First-principles data

| crystal | space group | system | functional | remark | highest zone-center phonon [cm⁻¹] |
|---|---|---|---|---|---|
| Mg6SiAl | P4/mmm | - | PET-MAD-S 1.6 (machine-learned potential) | without LO-TO splitting | 287 |
| AuCoS2 | P63/mmc | - | PET-MAD-S 1.6 (machine-learned potential) | without LO-TO splitting | 436 |
| tetragonal AgInS2 | - | uniaxially strained by -1% along [100] | HISS | without LO-TO splitting | 349 |
| Pb6Se5Te | C2/m | - | DFT (PBEsol) | without LO-TO splitting | 136 |